Simulation summary

Q: What does r²SCAN give for an O atom (bonded to 3 Ga; 3.51 Å from the defect) at interstitial H (charge +1; as a hydroxyl; nearest metals Zn at 2.3 Å, Ga at 2.5 Å, Zn at 2.6 Å, Ga at 2.7 Å and Zn at 3.4 Å) in amorphous InGaZnO4 (remark: not checked against measurements; a learned potential made the glass; without the cell's charged background, about 0.2 eV higher per unit of positive charge; with the core hole its sign may differ)?
A: The initial-state O 1s core-level binding energy shift relative to the O average in the defect-free film is 0.37 eV and the change in the atom's initial-state O 1s binding energy on introducing the defect is 0.07 eV.